Calculated properties

A Cd atom occupying an In lattice site (site 3 of 3) in indium gallium aluminum phosphide In3Ga3AlP7 [No. 160] (1 in every 9 substituted) was studied in LDA (remark: doubtful: it includes the strain energy of another functional's geometry), where its substitution energy equals 0.94 eV.

The (100) surface of Cs2ReFBr5 [I4mm] (7.5 Å film) was studied in GGA-PBEsol (remark: not the ground state), where its magnetic moment equals 0.33 μB/atom.

Within r²SCAN, a neutral Ga-on-La antisite in La2AuGa7 intermetallic [No. 115] (30-atom simulation cell) is found to have a density of states within about 0.4 eV of the Fermi level of 0.296 states/eV per atom.

A neutral Bi vacancy in Ba3ScBi2O9 [P-3m1] (30-atom cell) was studied in MS-PBEl, where its density of states within about 0.4 eV of the Fermi level equals 0.639 states/eV per atom.

A neutral O vacancy defect (site 7 of 8) in Cd3GeIn2O8 [No. 8] (28-atom simulation cell) was studied in GGA-PBEsol, where its calculated widest gap near the Fermi level equals 0.768 eV and its calculated gap between filled and empty levels equals 0.768 eV.

SnSbO2Cl [Cmcm] was studied in HSE, where its calculated band gap equals 2.35 eV.

CHf6N6V [No. 139] was studied in r²SCAN, where its formation energy equals -1.67 eV/atom.

Within r2SCAN-L, a Si atom occupying an Al lattice site in AlGeO5Y [No. 55] (1 in every 4 substituted) (remark: doubtful: it includes the strain energy of another functional's geometry) is found to have a substitution energy of 3.52 eV.

A neutral Ta vacancy defect in TaNi intermetallic [No. 123] (Ni-rich case, periodic cell with 32 atoms) was studied in GGA-PBEsol, where its formation energy equals 1.79 eV.

The (001) surface of HfZr2C3 [I4/mmm] (13.9 Å film) was studied in LDA, where its density of states within about 0.2 eV of the Fermi level equals 0.130 states/eV per atom.

Within GGA-PBEsol, the (1 0 0) facet of CHf3Sb [No. 63] (film thickness 5.2 Å) is found to have a density of states within about 0.2 eV of the Fermi level of 0.889 states/eV per atom.

the platinum palladium sulfide Pt3PdS8 [No. 166] was studied in HSE06+D3, where its calculated band gap equals 1.11 eV.

Within SG4, the hafnium titanium chromium silicide HfTiCrSi2 [No. 65] is found to have a density of states within about 0.4 eV of the Fermi level of 0.583 states/eV per atom.

A neutral Ag vacancy defect in Sc4Au2AgGa intermetallic [No. 166] (32-atom simulation cell) was studied in HSE, where its density of states within about 0.4 eV of the Fermi level equals 0.521 states/eV per atom.

Within GGA-PBEsol, a neutral Al-on-Ni antisite in NiAgCu4Al2 [R3m] (32-atom cell, from the pure elements) is found to have a formation energy of 0.35 eV.

Within r²SCAN, AgGaO8SSe [No. 8] (remark: doubtful: the cell is unstable against strain in DFT) is found to have a bulk modulus of 53 GPa.